the gas-phase reaction Hf(CH3)2Cp2 + Si(OH)2(OSiH3)2 → Hf(OSi(OH)(OSiH3)2)(CH3)Cp2 + CH4, second reactant: a molecular model of a geminal silanol; surface modeled: silica | ωB97X-D3(BJ) | r_Hf–O (new bond in product 1): 1.99 Å | Mayer's bond order for the new hafnium-oxygen bond in the first-listed product: 0.86 | Hirshfeld partial charge on the Hf atom of the first product: 0.59 e | d(H–C) of the new bond in the second product: 1.10 Å | MBO(H–C) for the new bond in the second product: 1.00
transition state in the aqueous cleavage of the Hf-O bond of Hf(OH)3-OTi(OH)3 (a cluster model of doped or mixed HfO2) by OH⁻, 3 further explicit waters, etchant at 1 mol/L, hydrolysis; at this point: Hf-O breaks | B3LYP-D4/C-PCM | Hf–O_LG distance (LG: leaving group): 3.465 Å | abs(ν_imag): 74 cm⁻¹
gas-phase reaction HfCl4 + SiF(OH)(OSiH3)2 → Hf(OSiF(OSiH3)2)Cl3 + HCl, second reactant: a molecular model of a silanol beside a fluoride; surface modeled: silica | ωB97X-D3(BJ) | r_Hf–O (new bond in product 1): 1.92 Å | Mayer's bond order for the new hafnium-oxygen bond in the first-listed product: 1.07 | Hirshfeld partial charge on the Hf atom of the first product: 0.71 e | d(H–Cl) of the new bond in the second product: 1.28 Å | MBO(H–Cl) for the new bond in the second product: 0.99
the gas-phase reaction Hf(CH3O)3Cp + HOSiH2OSiH2OH → Hf(OSiH2OSiH2OH)(CH3O)3 + CpH, second reactant: a molecular model of a pair of neighbouring silanols; surface modeled: silica | ωB97X-D3(BJ) (remark: the new group bends back onto the metal, which a surface may not allow) | r_Hf–O (new bond in product 1): 2.00 Å | Mayer's bond order for the new hafnium-oxygen bond in the first-listed product: 0.86 | Hirshfeld partial charge on the Hf atom of the first product: 0.84 e